1. the gas-phase insertion GeCl4 + GeH2 → GeH2ClGeCl3: r²SCAN-D4//ωB97X-D3(BJ) (remark: the same calculation in ωB97M-V missed its lab check on activation energies) H(TS) − H(separated reactants) at 298 K on the singlet (S = 0) surface -23.2 kJ/mol
2. gas-phase silylation reaction MoBr4 + Si2Cl6 → Mo(SiCl3)Br3 + SiBrCl3: r²SCAN-D4//ωB97X-D3(BJ) (remark: not checked against measurements) transition-state enthalpy relative to the separated reactants at 298 K for the triplet pathway 173.2 kJ/mol
3. gas-phase silylation Ni(dmap)2 + SiH2Cl2 → Ni(SiHCl2)(dmap) + Hdmap, Hdmap: 1-dimethylamino-2-propanol, dmap: 1-dimethylamino-2-propoxide: PBE0-D3(BJ)//ωB97X-D3(BJ) (remark: not checked against measurements; the saddle lies below the separated products; spin-contaminated; part of the path wasn't followed, so the barrier may be higher) H(TS) − H(separated reactants) at 298 K on the singlet (S = 0) surface 61.2 kJ/mol
4. gas-phase reaction SiH(CH3)3 + CH3CH2OH → Si(CH3)3(OCH2CH3) + H2: ωB97M-V//ωB97X-D3(BJ) (remark: this method missed its lab check on activation energies) H(TS) − H(separated reactants) at 298 K on the singlet (S = 0) surface 136.8 kJ/mol
5. gas-phase formation of MoO(CH3)4 and Al(CH3)2Cl from MoO(CH3)3Cl and Al(CH3)3 via ligand exchange: ωB97M-V//ωB97X-D3(BJ) (remark: not checked against measurements; the saddle lies below the separated products; a lower saddle may exist) H(TS) − H(separated reactants) at 298 K on the singlet (S = 0) surface -26.4 kJ/mol
6. gas-phase reaction ZnH(C2H5) + H2 → ZnH2 + C2H6: CCSD(T)//ωB97X-D3(BJ) (remark: the same calculation in ωB97M-V missed its lab check on activation energies; its basis overbinds saddles with such heavy atoms, so the barrier is probably too low) H(TS) − H(separated reactants) at 298 K on the singlet (S = 0) surface 162.0 kJ/mol
7. abstraction In(CH3)3(g) + O(g) → In(CH2)(CH3)2(g) + OH(g): CCSD(T)//ωB97X-D3(BJ) (remark: the same calculation in ωB97M-V missed its lab check on activation energies; the saddle lies below the separated products; its basis overbinds saddles with such heavy atoms, so the barrier is probably too low) transition-state enthalpy relative to the separated reactants at 298 K for the triplet pathway -50.3 kJ/mol